Calculated properties

| compound | symmetry | case | measured | method | calculated band gap [eV] |
|---|---|---|---|---|---|
| (111)-oriented α-elemental tin surface | - | film thickness: 7.6 Å, termination: H | bulk Sn (α (gray tin), Fd-3m): band gap 0.0 eV (zero-gap) | optB88-vdW | 0.00 |
| (11-20)-oriented trigonal SrBiSbO6 surface | P312, trigonal | d_slab = 8.2 Å | - | HSE06@PBE | 2.59 |
| Al5PAs4 | R3m | (11-20) surface, 4.0 Å film | - | DFT-PBE | 1.99 |
| trigonal Cs5RbCl6 | P-3m1, trigonal | - | - | HSE06@PBE | 6.31 |
| Zr2Zn | - | slab cut parallel to the (100) plane, approximately 8 Å thick, with Cu on the outermost Zn sites | - | DFT-PBE | 0.00 |
| cesium hexabromoplatinate(IV) | - | slab cut parallel to the (110) plane, approximately 8 Å thick, with I on the outermost Br sites | - | DFT-HSE06 | 1.75 |
| (11-20)-oriented rhombohedral scandium orthoaluminate surface | R3c, rhombohedral | d_slab = 7.7 Å | - | DFT-PBE | 3.73 |
| trigonal InGaSe2 | P-3m1, trigonal | isolated sheet, N = 3 layers | - | DFT-HSE06 | 1.63 |
| orthorhombic InAl2As3 | Imm2, orthorhombic | - | - | SCAN | 1.27 |
| orthorhombic WMoO6 | Pmn21, orthorhombic | isolated sheet, N = 2 layers | - | HSE06@PBE | 2.81 |
| tetragonal lead diiodide | P42/mnm, tetragonal | - | PbI2 (P-3m1): band gap 2.3 eV | HSE06@PBE | 2.48 |
| monoclinic In6P2As3Sb | Cm, monoclinic | - | - | DFT-PBEsol | 0.00 |